Simulation summary

Within RPBE, diffusion of Cl along the Σ9 (114)[1-10] symmetric tilt grain boundary of fcc Rh (remark: the same calculation in r2SCAN missed its lab check; may depend on the cell's width) is found to have a migration barrier of the Cl interstitial or interstitialcy (along [22-1]) of 2.17 eV.